Calculated properties

Calculations on threefold-coordinated Si with back bonds to one Ge, one O and one Si near the interface of HfO2/SiO2 on Si-strained Si0.5Ge0.5(001) (0.4 Å into the Si0.5Ge0.5 from interface 4, the lower (001) face of Si0.5Ge0.5 against SiO2, total charge 0, reaction: among the atoms of Si• + HF, a step that breaks Hf-F and forms Si-F) with LC-ωPBE + transition-state theory with a kT/h prefactor (remark: one path at one site in one model; a more direct path may be much lower; the reactants have a lower arrangement; not checked against measurements) yield a log₁₀(kf / s⁻¹) at 125 °C of -9.9 and a log₁₀(kf / s⁻¹) at 400 °C of -0.3.